Simulation summary

Within GGA-PBEsol, RuAl (space group P213) is found to have a density of states within about 0.2 eV of the Fermi level of 0.757 states/eV per atom.